Computed values

Within RPBE//r2SCAN+rVV10, the reaction H2S(g) → S(surface) + H2(g) on S-adsorbed Rh(111) (θ = 1.3 S/nm², initially adsorbate-free surface) (0.75 nm² cell) (remark: r2SCAN+rVV10 missed its lab check; r2SCAN+rVV10's magnetism here may be an artefact) is found to have an average ΔE of reaction over the coverage range from zero to the present coverage of -1.84 eV.